{"formula": "gallium arsenide GaAs", "case": "copper on the gallium site complexed with an interstitial hydrogen atom, charge -1, C3v symmetry, local vibrational mode: the highest of 2, mainly a stretch of As-H", "xc": "r²SCAN", "share of the mode's kinetic energy (on the defect's H)": 0.99, "angle of the motion from a ⟨111⟩ direction (for the defect's H) [degrees]": 0}